First-principles data

3C-silicon carbide (F-43m), scandium atom occupying a carbon lattice site | HSE06 (remark: less sure for a partly filled d or f shell; a charge may not be stable; not checked against measurements) | (4+/3+) charge transition level above the VBM 0.11 eV | (4+/3+) charge transition level below the CBM 2.12 eV
m-hafnia, osmium atom occupying a hafnium lattice site, spin state with total moment 3 μB for defect charge +1 and 2 μB for defect charge 0 | HSE06 | (1+/0) charge transition level above the VBM 2.66 eV | (1+/0) charge transition level below the CBM 3.06 eV
substrate-free 1L 2H-MoSe2 containing an intralayer Mo interstitial | rev-vdW-DF2 (remark: such values missed their lab check) | (2+/1+) charge transition level above the VBM -0.15 eV | (2+/1+) charge transition level below the CBM 1.64 eV | defect level ε(+2/+1) with respect to the vacuum level -5.68 eV
an adatom of O on free-standing monolayer WSi2N4 | r2SCAN+rVV10+SOC (remark: such values missed their lab check) | (1+/0) charge transition level above the VBM -0.58 eV | (1+/0) charge transition level below the CBM 2.80 eV | defect level ε(+1/0) with respect to the vacuum level -5.79 eV | (0/1-) charge transition level above the VBM 0.50 eV | (0/1-) charge transition level below the CBM 1.73 eV | defect level ε(0/-1) with respect to the vacuum level -4.71 eV
cubic diamond (carbon), cobalt in an interstitial position | G0W0 from r2SCAN + r2SCAN relaxation energies (remark: a lower state may be missing; less sure for a partly filled d or f shell; the host's gap may be too narrow; not converged with the cell's size; not checked against measurements) | (0/1-) charge transition level above the VBM 3.35 eV
single Nb-for-W substitution in a freestanding 2H-WSe2 monolayer strained in plane to ε_xx = ε_yy = +2% | dielectric-dependent range-separated hybrid r2SCAN (remark: such values missed their lab check) | (0/1-) charge transition level above the VBM 0.81 eV | (0/1-) charge transition level below the CBM 1.47 eV | defect level ε(0/-1) with respect to the vacuum level -5.03 eV
O interstitial in low-density amorphous InGaZnO4 (5.24 g/cm³), at a site where it relaxes in charge state 0 to a peroxide ion, with O–In bonds of 2.15 and 2.43 Å on one O and 2.15 and 2.23 Å on the other | HSE06 (remark: a learned potential made the glass; not checked against measurements, and a related check on crystals missed; one site in one model; includes a lasting rearrangement of the glass) | (0/2-) charge transition level above the VBM 1.48 eV
alpha-gallium(III) oxide (R-3c), nitrogen in an interstitial position | DD-RSH-CAM (remark: a lower state may be missing; an unsure finite-size correction; the host's gap may be too wide; this method missed its lab check) | (5+/3+) charge transition level above the VBM 2.30 eV | (5+/3+) charge transition level below the CBM 3.60 eV